* (100)-oriented Ta3Mo surface (Pmma), 11.5 Å film: vdW-DF-cx theoretical Eg 0.00 eV